First-principles data

amorphous mixed oxide of indium, gallium and zinc in the atomic proportions 5:1:6, Zn atom (bonded to 4 O; 3.56 Å from the defect) at an O vacancy holding one H (charge +1; as H on metal; the missing O was bonded to 1 In, 1 Ga and 2 Zn; nearest metals Zn at 1.9 Å, In at 2.0 Å, Ga at 2.9 Å, Zn at 3.5 Å and Zn at 3.6 Å) / DFT (r2SCAN) (remark: not checked against measurements; a learned potential made the glass; includes a lasting rearrangement of the glass; without the cell's charged background, about 0.2 eV higher per unit of positive charge; with the core hole its sign may differ) / initial-state Zn 1s binding-energy shift (relative to its element's mean in the defect-free film): -0.03 eV / initial-state Zn 1s binding-energy shift (relative to the same atom without the defect): -0.03 eV
clean (111) surface of platinum, C atom (in C5H5Ru; bonded to H, 2 C and Ru; one of 5 alike) of the adsorbed product of the step RuCp2 → Ru(C5H5)* + C5H5*, at a coverage of 0.94/nm² / RPBE ΔSCF on r2SCAN+rVV10 geometries (remark: its lab check passed, but had no case like this; the program warned about the relaxation's electronic state; the product may have lower forms) / core-level C 1s binding energy (from the Fermi level, calibrated to one measured line): 284.41 eV
(100) surface of LiF, ligand transfer F* + HCl → Cl* + HF, which hands Cl to a top Li atom (originally bonded to 5 F), surface area of 1.18 nm² per cell / r2SCAN+rVV10 / length of the new Cl-Li bond in the product: 2.37 Å
ZrF₄ in its bulk form [C2/c], etch reaction ZrF4(s) + NH3(g) → ZrF3(NH2)(g) + HF(g) / rev-vdW-DF2//r2SCAN+rVV10 (remark: only r2SCAN+rVV10 has a lab check's verdict) / overall reaction energy per atom removed: 3.11 eV
hydroxylated α-Al₂O₃(0001) surface (15.3 bridging OH nm⁻²), reaction Ru(dmbd)(CO)3 → Ru(dmbd)(CO)2* + CO (neutral ligand's displacement; dmbd = 2,3-dimethylbutadiene), A = 1.37 nm² per surface cell / r2SCAN+rVV10 / length of the new Ru-O bond in the product: 2.34 Å
gaseous phosphoryl chloride (POCl3), P atom (bonded to O and 3 Cl), isolated gas-phase molecule / r2SCAN+rVV10 / bond length P-O: 1.45 Å / bond length P-Cl: 2.00 Å
copper [No. 225], (111) cleavage with Fe replacing Cu atoms at the fracture plane, 1 Fe per 4 primitive in-plane unit cells (planar density 4.52 × 10¹⁴ cm⁻²), electrically neutral cell, fracture plane between layers initially 2.06 Å apart / DFT (r2SCAN) / rigid separation energy (at a rigid opening of 0.25 Å): 0.265 J/m² / rigid separation energy (at a rigid opening of 0.45 Å): 0.684 J/m² / rigid separation energy (at a rigid opening of 0.51 Å): 0.819 J/m² / rigid separation energy (at a rigid opening of 0.65 Å): 1.129 J/m² / rigid separation energy (at a rigid opening of 0.9 Å): 1.632 J/m² / rigid separation energy (at a rigid opening of 1.4 Å): 2.360 J/m²
amorphous Si₄₀C₄₄H₆₀ (SiC:H, [H] = 42 at.%), reaction Si-C + NH3 → Si-NH2 + H-C of one molecule with one Si-C bond, at one 1.88 Å bond picked as typical, with the attacked Si bonded to 4 C, and the leaving C to 2 H and 2 Si at angles of 107°, 108° and 111° to the bond, with the molecule beside it, before it reacts / r2SCAN+rVV10 (remark: the glass is a bond-switching model) / Bader charge of the attacked Si: 2.72 e / Bader charge of the leaving C: -1.42 e / Bader charge of the molecule's N: -1.19 e / Bader charge of the transferred H: 0.41 e